compound & system & functional & remark & ground-state Bader charge of C [e] & q$_{Bader}$(C) with the core hole (hole charge included) [e] & adsorbate Bader electron gain in the core-hole state (overstates charge transfer) & CLS_max − CLS_min for C 1s over like atoms (initial state) [eV] \\
\hline
bare (0001) β-Si$_{3}$N$_{4}$ & C atom (bonded to 3 H and Pt; C-Pt 2.03 Å; one of 2 alike) of intact adsorbed Pt(MeCp)Me3, areal coverage of 0.67 per square nanometer & r2SCAN on r2SCAN+rVV10 geometries & the surface is metastable, as it has a lower form; partly dissociated, with a bond stretched by over 18%; at best metastable, as a reacted form is lower & -0.11 & -1.05 & 0.16 & 0.36 \\